Calculated properties

compound & space group & case & functional & remark & surface energy [J/m2] \\
\hline
(010)-oriented CuAuAs$_2$Te$_2$ surface & P2$_1$/c & - & r2SCAN+rVV10 & - & 0.43 \\
LuScO$_3$ (lutetium scandate) & R$\bar{3}$ & (01$\bar{1}$2) facet & r2SCAN & - & 1.33 \\
Cs2ICl5 & P21/m & (011) surface & r2SCAN & - & 0.11 \\
PbTa$_2$O$_6$ (lead metatantalate) & Pnma & (201) facet & r2SCAN & - & 0.81 \\
(112)-oriented Al$_2$CS surface & I$\bar{4}$2d & - & r2SCAN & - & 1.57 \\
Ba4Zn3Ga5 & P-6m2 & (10-13) surface & r2SCAN & - & 0.67 \\
Pt4SeS3 & P-4m2 & (104) surface & r2SCAN & may be polar & 1.04 \\
(111)-oriented Cs$_2$Ni$_2$W$_3$O$_{12}$ surface & P2$_1$3 & - & r2SCAN+U & - & 0.58 \\
(001)-oriented CdZn$_3$Se$_4$ surface & I$\bar{4}$2m & - & r2SCAN+rVV10 & - & 0.66 \\
(010)-oriented Cs$_4$Te$_3$S$_3$ surface & P2$_1$ & - & r2SCAN+rVV10 & may be polar & 0.31 \\
(10$\bar{1}$0)-oriented NaSnN surface & P6$_3$mc & - & r2SCAN+rVV10 & - & 1.00 \\
PdSi64 & P-43m & (100) surface & r2SCAN & may be polar & 1.53 \\
K2MnV2O7 & C2/c & (111) surface & r2SCAN+rVV10 & - & 0.56 \\
(105)-oriented Hf$_2$CoRhSb$_2$ surface & I$\bar{4}$2d & no spin & r2SCAN & may be polar & 1.99 \\
(331)-oriented YMgZn$_2$ surface & Fm$\bar{3}$m & - & r2SCAN & - & 1.29 \\
(110)-oriented CaTm$_5$MgS$_8$ surface & Immm & - & PBEsol & - & 0.62 \\